Calculated properties

Mn2NbSb [I4/mmm] by r2SCAN → mean atomic volume 17.2 Å³ per atom
MgBeSe2 [Pna2_1] by r²SCAN+rVV10 → density 3.75 g cm⁻³, E_compound − E_competing phases 48 meV/atom, atomisation energy per atom 3.94 eV/atom
Ti3W4B8 [Imm2] by r2SCAN → mean atomic volume 9.9 Å³ per atom
rock-salt CsF [Fm-3m] by r2SCAN → density 4.64 g cm⁻³, E_compound − E_competing phases -351 meV/atom, atomisation energy per atom 3.64 eV/atom [observed: density 4.64 g/cm³ (single crystal), cohesive energy 711 kJ/mol (heats of formation)]
ZnInHfN3 [P2_1] by r2SCAN → density 7.86 g cm⁻³, E_compound − E_competing phases 56 meV/atom, atomisation energy per atom 4.86 eV/atom
PmScSiO5 [P-1] by r2SCAN (remark: 4f moments left out) → total magnetic moment per atom 0.00 Bohr magnetons per atom
WSb2Se5 [P1] by r²SCAN+rVV10 → enthalpy of formation -0.36 eV/atom
Zn5Fe5GaGeS16 [P1], (01-1) surface by r2SCAN → E_surf 0.49 J/m^2
MnIr3Sn2 [C2/m] by r2SCAN → maximum local magnetic moment 4.02 Bohr magnetons, net magnetization 0.00 T, magnitude of the spin polarization at the Fermi level 0.00 %, min(E_non-FM) − E_FM -27 meV per magnetic atom
Co4NiIr5(102) [Amm2] by r2SCAN → E_surf 2.58 J/m^2
AgFeF5 [C2/c] by r²SCAN+U → maximum local magnetic moment 4.01 Bohr magnetons, net magnetization 0.00 T, min(E_non-FM) − E_FM -134 meV per magnetic atom
lambda-Ta2O5 [Pbam] by r²SCAN+rVV10 → enthalpy of formation -3.10 eV/atom [observed: Ta2O5 (β): formation enthalpy -489 kcal/mol, or -3.029 eV/atom (powder, 298.15 K, combustion bomb calorimetry)]